Formula, Case, Method, Remark, Result
Ge on Ta's site in amorphous Ta2N, mean over sites, PBEsol on r²SCAN geometries, not checked against measurements; a learned potential made the glass, substitution energy with bulk Ge and bulk Ta as reference states 1.59 eV
substitutional Ge on one Al site 5.8 Å below the Al-terminated RuAl(100) surface, -, r²SCAN+rVV10 on rescaled rev-vdW-DF2 geometries, the same calculation in rev-vdW-DF2 missed its lab check on pure metals, "substitutional formation energy E_form (Ge supplied by solid germanium, Al removed to solid aluminum) 0.47 eV"
one In solute atom at a top-plane substitutional site of the Ru(10-15) stepped surface, -, r²SCAN+rVV10 on rescaled rev-vdW-DF2 geometries, the same calculation in rev-vdW-DF2 missed its lab check on pure metals, "substitution energy of In for Ru (In referenced to gas-phase InH3 minus 3/2 H2, Ru to solid Ru) -4.05 eV; impurity segregation energy, E(this site) − E(same site type 3.9 Å deep) -2.79 eV"
Mg_Ir defect 1.8 Å below the Ir(100) surface, -, r²SCAN+rVV10 on rescaled rev-vdW-DF2 geometries, "the same calculation in rev-vdW-DF2 missed its lab check on pure metals; the real surface reconstructs, unlike this one", "substitutional formation energy E_form (Mg supplied by solid magnesium, Ir removed to solid iridium) -0.78 eV; impurity segregation energy, E(this site) − E(same site type 3.8 Å deep) -0.11 eV"
C_Mo defect 2.1 Å below the Mo(110) surface, off-site relaxation of C, rev-vdW-DF2, this method missed its lab check on pure metals; a host atom moved far off its site, "ΔE_sub for C replacing Mo, with μ(C) = E(CH4, gas) − 2 E(H2, gas) and μ(Mo) = E(solid Mo) per atom 3.06 eV; impurity segregation energy, E(this site) − E(same site type 4.4 Å deep) -0.56 eV"
Al_Rh defect 3.7 Å below the Rh(100) surface, -, BEEF-vdW on rescaled rev-vdW-DF2 geometries, the same calculation in rev-vdW-DF2 missed its lab check on pure metals, "substitutional formation energy E_form (Al supplied by solid aluminum, Rh removed to solid rhodium) -1.69 eV"
single Ta-for-Ti substitution 1.8 Å under the terminating Si plane of C54 TiSi2(111), lattice parameters a < b < c, r²SCAN+rVV10 on rescaled rev-vdW-DF2 geometries, the same calculation in rev-vdW-DF2 missed its lab check on pure metals; the clean surface is partly reconstructed, "substitutional formation energy E_form (Ta supplied by solid tantalum, Ti removed to solid titanium) 0.44 eV; impurity segregation energy, E(this site) − E(same site type 4.7 Å deep) 0.17 eV"
substitutional S at the Ni site 0.2 Å below the Al/Ni-terminated NiAl(110) surface, off-site relaxation of S, BEEF-vdW on rescaled rev-vdW-DF2 geometries, the same calculation in rev-vdW-DF2 missed its lab check on pure metals, "substitutional defect formation energy E_f (μ_S from gas-phase H2S minus H2, μ_Ni from the ferromagnetic elemental solid) -0.53 eV; impurity segregation energy, E(this site) − E(same site type 4.2 Å deep) -3.18 eV"
(112) slab of tetragonal MoSi2 with one In atom substituted at the Mo site 5.0 Å below its Si-terminated surface, -, BEEF-vdW on rescaled rev-vdW-DF2 geometries, the same calculation in rev-vdW-DF2 missed its lab check on pure metals, "substitution energy of In for Mo (In referenced to gas-phase InH3 minus 3/2 H2, Mo to solid Mo) 2.74 eV"
substitutional Ta at the Ir site 3.5 Å below the Si-terminated IrSi(011) surface, b < a < c setting, r²SCAN+rVV10 on rescaled rev-vdW-DF2 geometries, the same calculation in rev-vdW-DF2 missed its lab check on pure metals, "substitutional formation energy E_form (Ta supplied by solid tantalum, Ir removed to solid iridium) 0.78 eV"
one sulfur atom incorporated in MnP-type RhSi at the silicon lattice site 1.4 Å below the (011) surface terminated by silicon, "shortest axis b, longest axis c, sulfur relaxes out of the lattice site", RPBE on rescaled rev-vdW-DF2 geometries, the same calculation in rev-vdW-DF2 missed its lab check on pure metals, formation energy of substitutional S on the Si site relative to H2S(g) − H2(g) and Si(s) 1.07 eV
Ge in place of one Pt atom 4.6 Å below the Pt(111) surface, -, rev-vdW-DF2, this method missed its lab check on pure metals, "substitutional formation energy E_form (Ge supplied by solid germanium, Pt removed to solid platinum) -0.81 eV"
Ru_W defect 4.4 Å below the W(110) surface, -, r²SCAN+rVV10 on rescaled rev-vdW-DF2 geometries, the same calculation in rev-vdW-DF2 missed its lab check on pure metals, "substitutional formation energy E_form (Ru supplied by solid ruthenium, W removed to solid tungsten) 0.85 eV"
Si in place of one Al atom 4.4 Å below the Al/Ir-terminated IrAl(110) surface, -, RPBE on rescaled rev-vdW-DF2 geometries, the same calculation in rev-vdW-DF2 missed its lab check on pure metals, "substitutional formation energy E_form (Si supplied by solid silicon, Al removed to solid aluminum) 0.93 eV"
substitutional O at the Mo site 2.4 Å below the Si-terminated Mo3Si(110) surface, off-site relaxation of O, r²SCAN+rVV10 on rescaled rev-vdW-DF2 geometries, the same calculation in rev-vdW-DF2 missed its lab check on pure metals, "formation energy of substitutional O on the Mo site relative to H2O(g) − H2(g) and Mo(s) 2.73 eV; impurity segregation energy, E(this site) − E(same site type 4.1 Å deep) -0.22 eV"
substitutional Cu at the Si site 3.8 Å below the Co/Si-terminated CoSi2(110) surface, -, RPBE on rescaled rev-vdW-DF2 geometries, the same calculation in rev-vdW-DF2 missed its lab check on pure metals, "substitutional formation energy E_form (Cu supplied by solid copper, Si removed to solid silicon) 1.34 eV"
one Br atom filling a single Si vacancy in the top atomic layer of the Si-terminated (111) facet of NiSi2, off-site relaxation of Br, BEEF-vdW on rescaled rev-vdW-DF2 geometries, "the same calculation in rev-vdW-DF2 missed its lab check on pure metals; metastable, as the impurity lies lower away from the site", "energy to replace one silicon atom with bromine, referred to gaseous HBr less half a molecule of H2 and to solid silicon -0.12 eV; impurity segregation energy, E(this site) − E(same site type 4.6 Å deep) -3.53 eV"
substitutional Hf at the Ru site 4.2 Å below the Ru/Si-terminated (110) surface of CsCl-type RuSi, -, RPBE on rescaled rev-vdW-DF2 geometries, the same calculation in rev-vdW-DF2 missed its lab check on pure metals, "substitutional formation energy E_form (Hf supplied by solid hafnium, Ru removed to solid ruthenium) 1.68 eV"
"Sn_Cu in CuAl2(001) (θ phase, Al-terminated, site depth 3.5 Å)", -, BEEF-vdW on rescaled rev-vdW-DF2 geometries, the same calculation in rev-vdW-DF2 missed its lab check on pure metals, "E_sub (Sn replacing Cu, solid α-Sn and solid Cu references) 2.08 eV"
Ni(111) (FM state) with P on one Ni site 4.0 Å deep, -, BEEF-vdW on rescaled rev-vdW-DF2 geometries, the same calculation in rev-vdW-DF2 missed its lab check on pure metals, "substitutional formation energy E_f (μ_P from gaseous PH3 minus 3/2 H2, μ_Ni from ferromagnetic solid Ni) -1.01 eV"
Cu_Pd defect 2.3 Å below the Pd(111) surface, -, r²SCAN+rVV10 on rescaled rev-vdW-DF2 geometries, the same calculation in rev-vdW-DF2 missed its lab check on pure metals, "substitutional formation energy E_form (Cu supplied by solid copper, Pd removed to solid palladium) -0.31 eV; impurity segregation energy, E(this site) − E(same site type 4.5 Å deep) -0.04 eV"
Cu in place of one Zr atom 1.1 Å below the Si-terminated ZrSi2(021) surface, axes c < a < b, BEEF-vdW on rescaled rev-vdW-DF2 geometries, the same calculation in rev-vdW-DF2 missed its lab check on pure metals, "substitutional formation energy E_form (Cu supplied by solid copper, Zr removed to solid zirconium) 3.01 eV; impurity segregation energy, E(this site) − E(same site type 4.6 Å deep) -0.91 eV"
H_Cu defect 2.1 Å below the Cu(111) surface, "H sits at the side of the vacancy, whose formation is included", r²SCAN+rVV10 on rescaled rev-vdW-DF2 geometries, "the same calculation in rev-vdW-DF2 missed its lab check on pure metals; metastable, as the impurity lies lower away from the site", "substitution energy (H taken from gaseous ½ H2, Cu returned to solid Cu) 1.21 eV; impurity segregation energy, E(this site) − E(same site type 4.1 Å deep) -0.12 eV"
substitutional Ti at the Co site 2.1 Å below the Al/Co-terminated CoAl(110) surface, -, rev-vdW-DF2, this method missed its lab check on pure metals, "E_f(Ti_Co) vs. solid Ti and FM bulk Co 0.41 eV; impurity segregation energy, E(this site) − E(same site type 4.1 Å deep) -1.24 eV"
substitutional K on the Ta site in amorphous Ta2N, avg. over sites, r2SCAN meta-GGA, not checked against measurements; a learned potential made the glass, substitution energy with bulk K and bulk Ta as reference states 3.92 eV
"Ti_Ni in NiSi(111) (Ni/Si-terminated, site depth 0.3 Å)", "shortest axis b, longest axis c, titanium relaxes out of the lattice site", RPBE on rescaled rev-vdW-DF2 geometries, the same calculation in rev-vdW-DF2 missed its lab check on pure metals, "E_f(Ti_Ni) vs. solid Ti and FM bulk Ni 0.23 eV; impurity segregation energy, E(this site) − E(same site type 4.0 Å deep) -0.86 eV"